formula, space group, case, method, result
brownmillerite-type Al2Ca2O5, -, "Sb_Ca, 1 in 8", DD-RSH-CAM, computed energy gap between occupied and unoccupied states 3.191 eV; total magnetic moment per cell 1 μB
hexagonal Ca3Ba3As2P4, "P-62m, hexagonal", "neutral O_i, 36-atom cell", PBEsol+D3(BJ), computed energy gap between occupied and unoccupied states 0.030 eV